First-principles data

With DFT-PBE, we obtain for the NaCl-type lithium hydride (110) surface (11.4 Å film) an electron affinity of 1.3 eV.
Calculations on S2 Sn1 Ta1 [#194] with DFT-PBEsol yield a lattice constant a of 3.286 Å and a lattice constant c of 17.43 Å. As measured, it has a = 3.307, c = 17.44 Å (neutron powder diffraction).
With DFT-PBE, we obtain for the yttrium hexaboride (111) surface [#221] (4.7 Å film) a surface energy of 1.5 J/m².
Calculations on the (110) surface of L10 NiFe [P4/mmm] (5.2 Å film) with DFT (r2SCAN) (remark: doubtful: it includes the strain energy of another functional's geometry) yield a surface energy of 2.6 J/m².
Calculations on ordered Ba0.5Sr0.5HfO3 [#225] with DFT-PBE (remark: doubtful) yield an energy of formation of -3.3 eV per atom.
With PBE+D3(BJ), we obtain for As substituting for S in TaMoS2Se2 [P-6m2] (1 in 8) a lattice constant a of 3.298 Å, a lattice constant c of 12.23 Å, a mean distance from the doped site to its 3 nearest neighbours of 2.563 Å and a change in volume per atom of -0.211 %.
With revTPSS, we obtain for RbBi2 [Fd-3m] (remark: doubtful) a density of states within about 0.4 eV of the Fermi level of 0.559 states/eV per atom.
With PET-MAD-S 1.6 (machine-learned potential), we obtain for a neutral Si vacancy (next to 3 C) in CSi3 [P3m1] (36-atom cell, Si-rich) a defect formation energy of -0.3 eV.
With revPBE+D3(BJ), we obtain for Ag1 Li1 O1 [#139] (remark: doubtful: it includes the strain energy of another functional's geometry) an energy of formation of -1.0 eV per atom.
Calculations on the hafnium nitride (10-10) surface [#194] (5.5 Å film) with vdW-DF2 yield a density of states within about 0.2 eV of the Fermi level of 0.246 states/eV per atom.
With DFT-PBEsol, we obtain for a neutral germanium-on-cobalt antisite defect (Ge_Co) in B20 cobalt monogermanide [#198] (32-atom cell) a largest shift of a host atom of 0.174 Å.
With DFT-PBE, we obtain for a (10-11)-cut slab of lithium niobate (about 9 Å thick, with S for the outermost O) a mean distance to the nearest neighbour of 1.951 Å, a height between the outermost atoms of 9.242 Å and a distance from a replaced site to the nearest atom of the rest of the film of 2.223 Å.
Calculations on a 2D slab of S3 Se1 Sn1 Ti1 [#6] (2 layers) with PBE+D3(BJ) (remark: doubtful) yield a work function of 5.9 eV.
Calculations on a 2D slab of Pt1 S2 Se2 Sn1 [#6] (2 layers) with optB88-vdW (remark: doubtful) yield an electron affinity of 4.7 eV.
Calculations on carbon on the phosphorus site (C_P) (next to 1 Mo, 3 Ta and 2 W) in Mo1 P3 Ta1 W1 [#8] (16.7% C) with DFT-PBEsol yield a lattice constant a of 8.398 Å, a lattice constant b of 3.200 Å, a lattice constant c of 6.381 Å, a mean distance from the doped site to its 6 nearest neighbours of 2.343 Å and a change in volume per atom of -4.485 %.
Calculations on ordered Hf0.6Zr0.4N [#166] with DFT-PBE yield a density of states within about 0.4 eV of the Fermi level of 0.320 states/eV per atom.